transition-state theory on r2SCAN+rVV10 run on clean (110) surface of tungsten, reaction Hf(NEtMe)4 → C12H31HfN4* + H* (by C-H scission; Hf(NEtMe)4 = tetrakis(ethylmethylamido)hafnium) at a full inhibitor layer of ethanol (bound by EtOH → C2H5O* + ½ H2; 6.7 per nm²), 10 Pa gas pressure, 1.48 nm² cell (remark: not checked against measurements; an unconfirmed saddle; assumes that the H is carried off; the inhibitors move aside, over an unknown barrier; with estimated vibrations) finished: base-10 logarithm of the per-site net rate in s⁻¹ at 150 °C, assuming no competing reactions = -27.2, base-10 logarithm of the per-site net rate in s⁻¹ at 250 °C, assuming no competing reactions = -23.4, base-10 logarithm of the per-site net rate in s⁻¹ at 350 °C, assuming no competing reactions = -20.8
PBEsol ΔSCF on r2SCAN+rVV10 geometries run on gaseous 1-isopropylcyclopentadiene (iPrCpH), C atom (bonded to H and 2 C; C-C 1.35 to 1.50 Å), isolated molecule finished: E_B(C 1s) (E_vac = 0, calibrated to one experimental line) = 289.77 eV, C 1s binding energy shift relative to C bonded to 4 H in gas-phase CH4 = -1.07 eV